Compound & Space group & System & Method & Remark & Energy of formation [eV] \\
\hline
C3N2Zr8 & C2/m & neutral carbon interstitial (C_i), supercell size: 26 atoms, reference: pure elements & DFT (PBEsol) & - & -1.98 \\
AlGaIn4Sb6 & P3m1 & neutral vacancy on the indium sublattice (V_In) (site 1 of 4), supercell size: 36 atoms, reference: pure elements & PET-MAD-S 1.6+D3(BJ) (machine-learned potential) & - & 2.70 \\
La2Ni3P4 & P-4m2 & neutral vacancy on the lanthanum sublattice (V_La), supercell size: 36 atoms, reference: pure elements & r²SCAN+rVV10 & - & 5.27 \\
Ti2CrRh & P4/mmm & neutral Cr vacancy, 32-atom cell, from the pure elements & r²SCAN-L & doubtful: it includes the strain energy of another functional's geometry & 1.79 \\
hexagonal trilithium antimonide & - & neutral antimony interstitial (Sb_i), biaxially strained by +2.4% in the (0001) plane, supercell of 24 atoms, antimony-rich & SCAN & doubtful: it includes the strain energy of another functional's geometry & 1.17 \\
In5GaP4Sb2 & C222 & neutral In vacancy (site 3 of 3), 24-atom cell, from the pure elements & DFT-LDA & doubtful: it includes the strain energy of another functional's geometry & 3.57 \\
B6P3AsSb2 & Cm & neutral As interstitial, 36-atom cell, from the pure elements & PET-OMat-S (machine-learned potential) & - & 6.16 \\
Al9Ni2Sr & P6/mmm & neutral vacancy on the aluminum sublattice (V_Al) (2-fold site), supercell size: 24 atoms, reference: pure elements & AM05 & doubtful: it includes the strain energy of another functional's geometry & 1.13 \\